According to r2SCAN, against HSE06's band edges, O vacancy in MgGaAlO4 [P4122] has an oxygen vacancy donor level below the conduction band minimum of 2.49 eV and an ionization energy of the deepest defect level, measured from the nearer band edge of 2.74 eV.

According to r2SCAN, against HSE06's band edges, an O vacancy defect (Vac(O)) in Na3InO3 [P-1, No. 2] has an oxygen vacancy donor level below the conduction band minimum of 1.21 eV and an ionization energy of the deepest defect level, measured from the nearer band edge of 1.21 eV.

At the r2SCAN, against HSE06's band edges level, an O vacancy defect (Vac(O)) in KLiO [Cmce, No. 64] shows an oxygen vacancy donor level below the conduction band minimum of 1.06 eV and an ionization energy of the deepest defect level, measured from the nearer band edge of 1.48 eV.